| compound | space group | case | theory | remark | result |
|---|---|---|---|---|---|
| Ta2TiSiC4 | P3m1 | (11-20) surface, 6.5 Å film | HSE | - | density of states within about 0.2 eV of the Fermi level 0.242 states/eV per atom |
| Ca3In4Mg(110) surface | P4/mmm, no. 123 | d_slab = 13.1 Å | LDA | doubtful: the cell's symmetry or starting geometry may have kept it from a lower structure | density of states within about 0.2 eV of the Fermi level 0.446 states/eV per atom |
| NbZnGa | P4/nmm | (100) surface, 9.2 Å film | optB88-vdW | - | density of states within about 0.2 eV of the Fermi level 0.590 states/eV per atom |
| C2NbV2(11-20) surface | R-3m, no. 166 | d_slab = 10.5 Å | vdW-DF2 | - | density of states within about 0.2 eV of the Fermi level 0.647 states/eV per atom |
| Cu2La4O(100) surface | I4/mmm, no. 139 | d_slab = 4.9 Å | GGA-PBEsol | - | density of states within about 0.2 eV of the Fermi level 1.197 states/eV per atom |
| CaNi2Ga2 | P4/nmm | (100) surface, 6.2 Å film | HSE | - | density of states within about 0.2 eV of the Fermi level 0.359 states/eV per atom |
| CaScSe2(110) surface | P4/mmm, no. 123 | d_slab = 14.0 Å | r²SCAN+rVV10 | - | density of states within about 0.2 eV of the Fermi level 0.445 states/eV per atom |
| ScV4Ru5 | P4/mmm | (110) surface, 4.2 Å film | HSE | - | density of states within about 0.2 eV of the Fermi level 0.618 states/eV per atom |
| N4Ti2VZr(11-20) surface | R-3m, no. 166 | d_slab = 7.5 Å | r²SCAN | - | density of states within about 0.2 eV of the Fermi level 0.564 states/eV per atom |
| Cu2Si2Sr(100) surface | I4/mmm, no. 139 | d_slab = 4.1 Å | SOGGA | - | density of states within about 0.2 eV of the Fermi level 0.645 states/eV per atom |
| Co2CuHf3(110) surface | P4/mmm, no. 123 | d_slab = 8.9 Å | v2-sregTM | - | density of states within about 0.2 eV of the Fermi level 0.852 states/eV per atom |
| As2HfMg(11-20) surface | R3m, no. 160 | d_slab = 5.7 Å | GGA-PBEsol | - | density of states within about 0.2 eV of the Fermi level 0.434 states/eV per atom |
| P4SY5(110) surface | I4/m, no. 87 | d_slab = 12.5 Å | LDA | - | density of states within about 0.2 eV of the Fermi level 0.194 states/eV per atom |
| HgYb | Pm-3m, no. 221 | - | MS-PBEl | doubtful | density of states within about 0.2 eV of the Fermi level 0.485 states/eV per atom; mean Fermi velocity 7.923 10⁵ m/s |
| BaNi3 | P63/mmc | - | HSE | - | density of states within about 0.2 eV of the Fermi level 0.552 states/eV per atom |
| AlSn4 | - | (001) film, about 13 Å thick, with Pb for the outermost Sn | r²SCAN | - | density of states within about 0.2 eV of the Fermi level 0.422 states/eV per atom |